{"formula": "CaMgSi2O6 in the amorphous state", "case": "reaction Mg-O + HF → Mg-F + H-O of one molecule with one Mg-O bond, at one 2.14 Å bond picked as typical, with the attacked Mg bonded to 4 O, and the leaving O to 1 Si and 3 Mg at angles of 88°, 116° and 133° to the bond, in the product", "xc": "r2SCAN+rVV10", "remark": "a learned potential made the glass; other bonds change too; the molecule falls apart with no barrier", "Bader charge of the attacked Mg [e]": 1.70, "Bader charge of the leaving O [e]": -1.53, "Bader charge of the molecule's F [e]": -0.87, "Bader charge of the transferred H [e]": 0.66}